DFT results

Task: estimate the SevenNet-0 (machine-learned potential) result for a neutral Si-on-Ge antisite (3-fold site) in SnSi5C4Ge2 in P3m1 (36-atom cell, from the pure elements).
Answer: energy of formation 0.18 eV

Q: What does LDA give for an O$_\text{i}^{×}$ center in Zr$_{3}$O (zirconium oxide) in P6$_{3}$22 (supercell of 24 atoms, under oxygen-rich conditions) (remark: doubtful: it includes the strain energy of another functional's geometry)?
A: The energy of formation is -6.44 eV.

Q: What does PET-OMat-S (machine-learned potential) give for a V$_\text{S}^{×}$ center (site 4 of 4) in ordered CdS$_{0.5}$Se$_{0.5}$ in Pm (32-atom simulation cell, with respect to the elemental phases)?
A: The energy of formation is 2.51 eV.

Task: estimate the GGA-PBEsol result for a V$_\text{Sn}^{×}$ center (site 2 of 2) in ordered Sn$_{0.75}$Ge$_{0.25}$O$_{2}$ in Immm (24-atom simulation cell, with respect to the elemental phases).
Answer: energy of formation 11.91 eV

Task: estimate the LDA result for a V$_\text{Sb}^{×}$ center (site 2 of 2) in GeSb$_{2}$S$_{4}$ in R3m (28-atom simulation cell, with respect to the elemental phases) (remark: doubtful: it includes the strain energy of another functional's geometry).
Answer: energy of formation 1.17 eV

Task: estimate the LDA result for a neutral Hf-on-Ta antisite in HfTaC2 in R-3m (28-atom cell, from the pure elements).
Answer: energy of formation -0.67 eV

Task: estimate the MACE-MPA-0 (machine-learned potential) result for a neutral Te vacancy (next to 4 Hf) in a sheet of HfTe3 (32-atom cell, Hf-rich).
Answer: energy of formation 0.69 eV

Q: What does r²SCAN give for a Nb$_\text{Hf}^{×}$ center in HfNbCN in R3m (28-atom simulation cell, with respect to the elemental phases)?
A: The energy of formation is 1.27 eV.

Q: What does PET-OMAD-S (machine-learned potential) give for a Sb$_\text{Al}^{×}$ center in Ga$_{2}$AlAsSb$_{2}$ in Imm2 (30-atom simulation cell, with respect to the elemental phases)?
A: The energy of formation is 1.54 eV.

Task: estimate the GGA-PBE result for a V$_\text{Ga}^{×}$ center in CuAu-ordered Ga$_{0.5}$Al$_{0.5}$N (32-atom simulation cell, with respect to the elemental phases).
Answer: energy of formation 6.99 eV

Q: What does r²SCAN give for a V$_\text{Cd}^{×}$ center (next to 2 S and 2 Se) in ordered Cd$_{0.75}$Zn$_{0.25}$S$_{0.5}$Se$_{0.5}$ in P1 (32-atom simulation cell, with respect to the elemental phases) (remark: doubtful: it includes the strain energy of another functional's geometry)?
A: The energy of formation is 4.14 eV.

Task: estimate the GGA-PBEsol result for a Li$_\text{i}^{×}$ center in Mg$_{2}$Zn$_{5}$O$_{7}$ (magnesium zinc oxide) in R3m (42-atom simulation cell, with respect to the elemental phases) (remark: doubtful: it includes the strain energy of another functional's geometry).
Answer: energy of formation -0.29 eV